Computed values

With optB88-vdW//rev-vdW-DF2, we obtain for the reaction Co(CH2CHCH2)(CO)3(g) + 2 SiH3CH3(g) → CoSi2(s) + 5/2 C2H4(g) + 3 CO(g) + 7/2 H2(g) (remark: this method missed its lab check, putting depositions too far uphill) an electronic contribution to the reaction energy of 3.00 eV, a Gibbs free energy change at 200 °C for gaseous reactants and products each at 1 bar of -1.04 eV, a Gibbs free energy change at 300 °C for gaseous reactants and products each at 1 bar of -1.79 eV and a Gibbs free energy change at 400 °C for gaseous reactants and products each at 1 bar of -2.53 eV.
With RPBE//rev-vdW-DF2, we obtain for the reaction Pt(MeCp)(CH3)3(g) + (CH3)3CNH2(g) → Pt(s) + CH3C(CH2)NH2(g) + 5 C2H4(g) (remark: this method missed its lab check, putting depositions too far uphill) an electronic contribution to the reaction energy of 1.71 eV, a Gibbs free energy change at 200 °C for gaseous reactants and products each at 1 bar of -1.55 eV, a Gibbs free energy change at 300 °C for gaseous reactants and products each at 1 bar of -2.16 eV and a Gibbs free energy change at 400 °C for gaseous reactants and products each at 1 bar of -2.77 eV.
With rev-vdW-DF2, we obtain for the reaction Al(C2H5)3(g) + 1/2 [Cu(Me-amd)]2(g) → Cu(s) + Al(Me-amd)(C2H5)2(g) + C2H4(g) + 1/2 H2(g) (Me-amd: N,N'-dimethylacetamidinate) (remark: this method missed its lab check, putting depositions too far uphill) an electronic contribution to the reaction energy of -1.15 eV, a Gibbs free energy change at 200 °C for gaseous reactants and products each at 1 bar of -1.94 eV, a Gibbs free energy change at 300 °C for gaseous reactants and products each at 1 bar of -2.08 eV and a Gibbs free energy change at 400 °C for gaseous reactants and products each at 1 bar of -2.22 eV.
With rev-vdW-DF2, we obtain for the reaction MoH2Cp2(g) + 5 SiH2I2(g) → MoSi2(s) + 2 cyclo[CH(SiI3)CHCHCHCH](g) + SiI4(g) + 6 H2(g) (remark: this method missed its lab check, putting depositions too far uphill) an electronic contribution to the reaction energy of -1.97 eV, a Gibbs free energy change at 200 °C for gaseous reactants and products each at 1 bar of -3.33 eV, a Gibbs free energy change at 300 °C for gaseous reactants and products each at 1 bar of -3.58 eV and a Gibbs free energy change at 400 °C for gaseous reactants and products each at 1 bar of -3.85 eV.